Computed values

[rev-vdW-DF2//r²SCAN+rVV10] hydroxylated SiO2(101) in the α-cristobalite phase with 4.9 single (Q³) silanol sites per nm², bis(ethylcyclopentadienyl)ruthenium adsorbed on a full inhibitor layer of (dimethylamino)trimethylsilane (bound by SiMe3(NMe2) + H* → SiC3H9* + C2H7N; 2.5 per nm²), less one molecule per cell,, A = 1.63 nm² per cell (remark: not checked against measurements): molecular adsorption energy (negative if bound) = -0.74 eV